* cubic Sc2O3 (Ia-3), N on O's site next to a vacancy of O, charge +1, C1 symmetry: PBEsol at r2SCAN's lattice defect bond length d_N-Sc (shortest) 2.000 Å